{"formula": "orthorhombic SnZn5Ti2", "sg": "Pbam", "case": "Mo atom occupying a Ti lattice site, 1 in 8", "xc": "hybrid DFT (HSE06)", "substitution energy [eV]": 0.90}
{"formula": "tetragonal Cu2ScYO2Se2", "sg": "P4mm", "case": "Ca atom occupying an Y lattice site, 1 in 4", "xc": "PET-OMat-S (machine-learned potential)", "substitution energy [eV]": 1.26}
{"formula": "orthorhombic Ir7Nb5", "sg": "Pmm2", "case": "Ag atom occupying an Ir lattice site (site 5 of 5), 1 in 14", "xc": "DFT (r2SCAN)", "substitution energy [eV]": 1.77}
{"formula": "rhombohedral Mo4WNb2", "sg": "R3m", "case": "Ta atom occupying a Nb lattice site (site 1 of 2), 1 in 8", "xc": "DFT (r2SCAN)", "substitution energy [eV]": -0.13}
{"formula": "trigonal Zr5Te6", "sg": "P-3m1", "case": "Sn atom occupying a Zr lattice site (site 4 of 4), 1 in 15", "xc": "SG4", "remark": "doubtful: it includes the strain energy of another functional's geometry", "substitution energy [eV]": 2.37}
{"formula": "trigonal In3Au7", "sg": "P-3c1", "case": "Pd atom occupying an Au lattice site (next to 7 Au and 3 In), 1 in 42", "xc": "DFT (LDA)", "remark": "doubtful: it includes the strain energy of another functional's geometry", "substitution energy [eV]": -0.44}
{"formula": "SrPdBi2O6", "sg": "R3", "case": "Te substituting for Bi (site 2 of 2), 1 in 8", "xc": "PET-OMat-S+D3(BJ) (machine-learned potential)", "substitution energy [eV]": 1.03}
{"formula": "tetragonal AlGaTi", "sg": "I41/amd", "case": "Mn atom occupying a Ti lattice site, 1 in 8", "xc": "DFT (r2SCAN)", "substitution energy [eV]": 1.04}
{"formula": "rhombohedral Ni7RhYMg3", "sg": "R3m", "case": "Co atom occupying a Rh lattice site, 1 in 4", "xc": "SevenNet-l3i5 (machine-learned potential)", "substitution energy [eV]": 0.76}
{"formula": "orthorhombic ordered MgS0.25Te0.75", "sg": "Pmm2", "case": "Cl atom occupying a S lattice site, 1 in 4", "xc": "DFT-PBEsol", "substitution energy [eV]": 1.19}
{"formula": "KNbO3", "sg": "Amm2", "case": "Ta substituting for Nb, 1 in 8", "xc": "MACE-MPA-0 (machine-learned potential)", "substitution energy [eV]": -1.03}
{"formula": "trigonal VSi2", "sg": "P3212", "case": "Pb atom occupying a vanadium lattice site, 1 in 9", "xc": "AM05", "remark": "doubtful: it includes the strain energy of another functional's geometry", "substitution energy [eV]": 7.15}
{"formula": "orthorhombic Pt3TiCa2Si4", "sg": "C222", "case": "Cu atom occupying a Pt lattice site (4-fold site), 1 in 9", "xc": "DFT (r2SCAN)", "substitution energy [eV]": 1.76}
{"formula": "HfAsO4F", "sg": "C2/m", "case": "N substituting for O (site 1 of 3), 1 in 16", "xc": "DFT (r2SCAN)", "substitution energy [eV]": 4.78}
{"formula": "monoclinic W3NbTa2C6", "sg": "Cm", "case": "Hf atom occupying a W lattice site (site 2 of 3), 1 in 6", "xc": "DFT-PBEsol", "substitution energy [eV]": 0.42}
{"formula": "Ca3Ru4Ge4", "sg": "I-43m", "case": "Ga substituting for Ge, 1 in 12", "xc": "DFT (r2SCAN)", "substitution energy [eV]": 0.52}
{"formula": "Rh3Pt4Pd", "sg": "C2/m", "case": "Ru substituting for Rh (next to 8 Pt and 4 Rh), 1 in 12", "xc": "PET-MAD-S 1.6 (machine-learned potential)", "substitution energy [eV]": 0.25}
{"formula": "trigonal Nb4Ba5O15", "sg": "P-3m1", "case": "Zr atom occupying a Nb lattice site (3-fold site), 1 in 4", "xc": "DFT (LDA)", "remark": "doubtful: it includes the strain energy of another functional's geometry", "substitution energy [eV]": 1.34}
{"formula": "tetragonal ZnTi2Sb3", "sg": "P-4m2", "case": "Cd atom occupying a Zn lattice site, 1 in 4", "xc": "DFT (r2SCAN)", "substitution energy [eV]": 0.58}
{"formula": "hexagonal MoZr2B6", "sg": "P6/mmm", "case": "Hf atom occupying a Zr lattice site, 1 in 12", "xc": "DFT (r2SCAN)", "remark": "doubtful: it includes the strain energy of another functional's geometry", "substitution energy [eV]": -0.04}
{"formula": "B2 FeCo", "sg": "Pm-3m", "case": "As atom occupying a Fe lattice site, 1 in 16", "xc": "DFT-PBEsol", "substitution energy [eV]": -0.18}
{"formula": "tetragonal ordered Ge0.375Si0.625", "sg": "I-42m", "case": "Ga atom occupying a Ge lattice site (site 1 of 2), 1 in 12", "xc": "hybrid DFT (HSE06)", "remark": "doubtful: it includes the strain energy of another functional's geometry", "substitution energy [eV]": 0.81}
{"formula": "cubic PdCa3Ba", "sg": "Pm-3m", "case": "Ni atom occupying a Pd lattice site, 1 in 8", "xc": "PET-OMat-S (machine-learned potential)", "substitution energy [eV]": 1.33}
{"formula": "trigonal ordered W0.5Mo0.5Al5", "sg": "P312", "case": "Sn atom occupying an Al lattice site (site 1 of 5), 1 in 30", "xc": "hybrid DFT (HSE06)", "remark": "doubtful: it includes the strain energy of another functional's geometry", "substitution energy [eV]": 1.42}